Computed values

r2SCAN meta-GGA run on Zr_Ir at the Σ5 (310)[001] STGB of CsCl-type IrAl, solute on the most highly compressed Ir site, 0.85 nm² of boundary per solute atom (remark: not checked against measurements) finished: segregation energy relative to a substitutional site in bulk IrAl (negative = favorable segregation) = -0.43 eV
r2SCAN meta-GGA run on IrAl(110)/SiO2(0001) coincidence interface (α-quartz, O-terminated), Ti on Ir site, substituting at the most open Ir lattice site, areal density one solute per 1.27 nm², 10:6 cell matching, rotation angle 0°, SiO2 in-plane strains of 1.4% and -0.6% (remark: not checked against measurements; an idealized interface, with no sites tried inside the SiO2; the partner has distorted; the host has moments that may be an artifact) finished: segregation energy relative to a substitutional site in bulk IrAl (negative = favorable segregation) = -4.44 eV